Simulation summary

| Compound | Symmetry | System | Theory | Result |
|---|---|---|---|---|
| HfTi2VO8 | P2 | +1% uniaxial strain along [010] | LDA | a 5.313 Å; cell length b 5.401 Å; c 5.500 Å; theoretical density 5.443 g/cm3; nearest-neighbor distance averaged over all atoms 1.908 Å; shortest V–X distance (X in the first shell) 1.883 Å |
| AlVC2 | #160 | - | PBEsol | a 3.255 Å; c 15.33 Å; theoretical density 3.611 g/cm3; nearest-neighbor distance averaged over all atoms 1.893 Å |
| BiGaO3 | #161 | - | LDA | a 5.475 Å; c 13.49 Å; theoretical density 9.296 g/cm3; nearest-neighbor distance averaged over all atoms 2.002 Å |
| ZnGePAs | #160 | - | PBE | a 3.991 Å; c 19.36 Å; theoretical density 4.550 g/cm3; nearest-neighbor distance averaged over all atoms 2.408 Å; shortest As–X distance (X in the first shell) 2.399 Å; maximum distance from As to its first-shell neighbors 2.414 Å |